* Pb2ScTaO6 [R3]: r²SCAN net magnetization 0.00 Bohr magnetons per atom
* Sn2TlO2Br [Cmcm]: HSE06+D3 net magnetization 0.00 Bohr magnetons per atom
* strontium disulfide (SrS2) [C2/c]: r²SCAN net magnetization 0.00 Bohr magnetons per atom
* Rh2MgGe [Fm-3m]: GGA-PBEsol net magnetization 0.00 Bohr magnetons per atom